Calculated properties

Within ωB97M-V/SMD//B3LYP-D4 with no outer waters, aqueous [Mn(NH3)5(H2O)]³⁺ (octahedral, quintet) is found to have an intrinsic atomic orbital charge on Mn of 1.66 e, a mean intrinsic atomic orbital charge per ammonia ligand of 0.25 e, an intrinsic atomic orbital charge on the water ligand of 0.08 e, an intrinsic atomic orbital charge on the most positive H of 0.434 e and a spin population on Mn of 4.01.